According to r²SCAN+SOC, Au substituting for Pd (10-fold site) in Ti3Co2Pd2As4 (Pm) (1 in 6) (remark: doubtful: it includes the strain energy of another functional's geometry) has an energy of substitution of 0.89 eV. At the DFT-PBEsol level, the point defect Cr$_{Ge}$ in GeCu$_2$O$_4$ (C2/c, #15) (1 out of 4) (remark: doubtful: it relaxed to a cell whose proportions differ from the given one's by over 8%) shows an energy of substitution of -1.27 eV. According to PBEsol+DMFT, FeYGe (I4/mmm, #139) has a maximum long-time d-shell magnetic moment in the paramagnetic phase of 0.443 Bohr magnetons, an instantaneous d-shell moment (maximum over sites) of 1.793 Bohr magnetons and a quasiparticle mass renormalisation of 1.566. According to DFT (r2SCAN), a neutral Te vacancy (site 1 of 2) in Ge6SSe3Te2 (P1) (36-atom cell, from the pure elements) (remark: doubtful: it includes the strain energy of another functional's geometry) has an energy of formation of 1.69 eV. According to DFT-PBEsol, the (110) surface of Nb3Cu2 (I4/mmm) (4.6 Å film) has a surface energy of 2.13 J m⁻². At the r²SCAN+SOC level, the point defect In$_{Sn}$ in SnNb$_4$C$_2$P (P$\bar{6}$m2, #187) (1 out of 4) shows an energy of substitution of -0.16 eV. At the DFT-PBEsol level, ordered MoIn$_{0.5}$Ga$_{0.5}$O$_4$ (C2, #5) shows a DOS within ~0.4 eV of E$_F$ of 0.328 states/eV per atom and a largest single-site spin moment (m$_{max}$) of 0.522 Bohr magnetons. At the DFT-PBEsol level, Cd substituting for Ca in CaMgY2 (P4mm) (1 in 8) shows a DOS within ~0.4 eV of E$_F$ of 1.217 states/eV per atom. According to DFT (r2SCAN), Al$_2$ScLa (P4/mmm, #123) has a calculated E$_{gap}$ of 0.00 eV. At the PET-MAD-S 1.6 (machine-learned potential) level, a (110)-oriented surface of Pt$_4$Rh$_4$V (I4/mmm, #139) (11.5-Å-thick slab) shows a surface energy of 2.00 J m⁻². According to DFT (r2SCAN), a (010) film of InAuZrTe3 (about 8 Å thick (on the ordered crystal's own axes), with Hg for the outermost In) has a work function of 5.39 eV. At the hybrid DFT (HSE06) level, the point defect Lu$_{Sc}$ in NiRuSc$_2$ (Fm$\bar{3}$m, #225) (1 out of 16) shows a DOS within ~0.4 eV of E$_F$ of 0.327 states/eV per atom. At the DFT-PBEsol level, the (10-10) surface of ScZr3Ru4 (R-3m) (3.9 Å film) shows a DOS within ~0.2 eV of E$_F$ of 1.050 states/eV per atom. According to DFT (r2SCAN), the neutral point defect Cu$_{i}$ in ordered Sn$_{0.0625}$Ge$_{0.875}$Si$_{0.0625}$ (R3m, #160) (48-atom supercell) has a calculated E$_{LUMO}$ − E$_{HOMO}$ of 0.000 eV. At the DFT (r2SCAN) level, a (100)-oriented surface of ordered Sc$_{0.5}$In$_{0.5}$N (Pmma, #51) (11.3-Å-thick slab) shows a surface energy of 2.26 J m⁻². At the vdW-DF-cx level, the point defect Tl$_{Al}$ in AlAgZr$_2$ (P4/mmm, #123) (1 out of 8) (remark: doubtful: it includes the strain energy of another functional's geometry) shows an energy of substitution of 1.04 eV. At the r²SCAN+SOC level, the neutral point defect Au$_{Sn}$ (site 3 of 3) in Sn$_5$Cu$_6$Au (P$\bar{6}$m2, #187) (vs. pure elements, 36 atoms/cell) (remark: doubtful: it includes the strain energy of another functional's geometry) shows an energy of formation of 0.41 eV. According to r²SCAN+SOC, Sn substituting for Al (site 1 of 2) in Ba2Al3 (P-1) (1 in 18) (remark: doubtful: it includes the strain energy of another functional's geometry) has an energy of substitution of -0.63 eV. According to DFT-PBEsol, a neutral Pt-on-Ni antisite (next to 1 Ge and 5 Si) in PtNi5GeSi5 (Pm) (24-atom cell, from the pure elements) has an energy of formation of -0.14 eV. At the DFT-PBEsol level, PtWCr$_2$ (Ama2, #40) shows an enthalpy of formation of -0.01 eV per atom. At the DFT-PBEsol level, a (110)-oriented surface of chalcopyrite ZnSiSb$_2$ (10.7-Å-thick slab) shows a valence band maximum below the vacuum level of 4.66 eV. At the BEEF-vdW level, Ga substituting for Al in Ni2Cu3Al3 (P-62m) (1 in 9) shows an energy of substitution of 0.46 eV. At the vdW-DF-cx level, SnPt$_2$La$_2$ (P2/m, #10) shows a DOS within ~0.4 eV of E$_F$ of 0.605 states/eV per atom. At the DFT (r2SCAN) level, a (100)-oriented surface of InNb$_8$ (I4/mmm, #139) (4.9-Å-thick slab) shows a calculated E$_{gap}$ of 0.00 eV.